* actinium scandium tungsten oxide AcScWO6 in P-31c, trigonal: DFT (r2SCAN) electron effective mass 2.80 m_e
* cesium protactinium neptunium sulfide Cs4Pa3NpS12 in Im-3m, cubic: r2SCAN+rVV10 volume 29.0 Å³/atom
* Mn4CuAlC2 in P-6m2: DFT (r2SCAN) calculated band gap 0.00 eV
* gadolinium technetium silicide GdTcSi in P4/nmm, tetragonal: DFT (r2SCAN) formation energy -0.61 eV/atom
* tantalum gallium antimonide Ta6GaSb in Pm-3, cubic: DFT (r2SCAN) shear modulus 54.1 GPa, Young's modulus 149 GPa, Poisson ratio 0.37, density 14.9 g/cm³, hydrostatic bulk modulus 195 GPa, universal anisotropy index 0.91
* La2RuIrIn4 in Amm2: DFT (r2SCAN) density 9.18 g/cm³
* C2H3ClCuN in Pnma, orthorhombic: hybrid DFT (HSE06) calculated least direct gap 4.48 eV, calculated band gap with spin-orbit coupling 4.23 eV
* Ba8As5F in I-4, tetragonal: r2SCAN+rVV10 shifted to the HSE06 gap calculated onset above band gap 0.10 eV, onset of direct absorption at 10 per μm 2.23 eV, direct absorption at 589 nm 7.5 per μm, efficiency of an ideal solar cell 0.5 μm thick by direct absorption 28.7 %
* Li4CuTeO6 in C2: DFT (r2SCAN) volume 9.3 Å³/atom
* Zr2Co2Pd intermetallic in P4/mbm, tetragonal: DFT (r2SCAN) interband ε2 (0.5 eV) 71, interband ε2 (0.75 eV) 40, interband ε2 (1 eV) 43, interband ε2 (1.25 eV) 37, interband ε2 (1.5 eV) 30, interband ε2 (2 eV) 29
* SrCuIn intermetallic in P2_1/m, monoclinic: DFT (r2SCAN) field gradient Vzz (Sr) 3.24 ×10²¹ V/m², field gradient's asymmetry (Sr) 0.62, quadrupole coupling size (Sr) 23.9 MHz, highest NQR line (Sr) 3.85 MHz, field gradient Vzz (Cu) 5.48 ×10²¹ V/m², field gradient's asymmetry (Cu) 0.08
* calcium manganese fluoride CaMnF5 in P2_1/c, monoclinic: r2SCAN+U largest spin moment within a sphere 3.26 μB, mean spin splitting in the top 1 eV of filled states 0.005 eV, mean spin splitting in the bottom 1 eV of empty states 0.001 eV
* yttrium platinum phosphide Y2Pt3P in Fmmm, orthorhombic: DFT (r2SCAN) mean Bader basin volume (Y) 14.5 Å³, mean Bader basin volume (Pt) 23.9 Å³, mean Bader basin volume (P) 18.3 Å³
* Ta2OTe4Br10 in P-1, triclinic: r2SCAN+rVV10 electron effective mass 1.70 m_e
* Cu6FeGeSe8 in F-43m, cubic: DFT (r2SCAN) magnetic moment 0.15 μB/atom
* La2U2Se7 in Imm2: r2SCAN+rVV10 mean Bader charge (La) 1.83 e, mean Bader charge (U) 1.98 e, mean Bader charge (Se) -1.09 e
* potassium gadolinium magnesium sulfide KGdMgS3 in P2_1/m, monoclinic: r2SCAN+rVV10 shifted to the HSE06 gap refractive index at 589 nm (at 34° from c) 2.05, refractive index at 589 nm (at 49° from a) 2.16, refractive index at 589 nm (along b) 2.18
* tin sulfide SnS2 in Ibam, orthorhombic: r2SCAN+rVV10 energy above hull 157 meV/atom, cohesive energy 3.57 eV/atom, density 3.49 g/cm³, formation energy with spin-orbit coupling -0.360 eV/atom [experiment: SnS2 (P-3m1): cohesive energy = 3.49 eV per atom (heats of formation), density = 4.5 g/cm³ (288 to 298 K), formation enthalpy = -153.6 kJ/mol (298 K)]
* Sr3Pt7Sn2 intermetallic in R-3m, rhombohedral: DFT (r2SCAN) states at the Fermi level per eV per atom of its element (Sr 4d) 0.21, states at the Fermi level per eV per atom of its element (Pt 5d) 0.26, states at the Fermi level per eV per atom of its element (Sn 5s) 0.037, states at the Fermi level per eV per atom of its element (Sn 5p) 0.34
* MgGa6Al2 intermetallic in C2/c, monoclinic: DFT (r2SCAN) quadrupole coupling size (Al) 7.84 MHz, highest NQR line (Al) 2.27 MHz
* zirconium nickel germanide Zr4NiGe in I422, tetragonal: DFT (r2SCAN) states at the Fermi level 1.03 per eV per atom
* Fe2V3Sb(PO4)6 in P1: r2SCAN+U calculated least direct gap 1.59 eV, calculated band gap with spin-orbit coupling 1.59 eV
* Ca2Pd12P7 in P-3: DFT (r2SCAN) field gradient Vzz (Ca) -0.44 ×10²¹ V/m², field gradient's asymmetry (Ca) 0.00, quadrupole coupling size (Ca) 0.432 MHz, highest NQR line (Ca) 0.092 MHz
* Sr2ZnTiS5 in Cmc21: DFT (r2SCAN) electron density of states mass 2.5 m_e, effective density of conduction states at 300 K 1e+20 per cm³, distance to the next conduction band 0.00 eV, hole mass 1.1 m_e, hole density of states mass 1.5 m_e, effective density of valence states at 300 K 4.8e+19 per cm³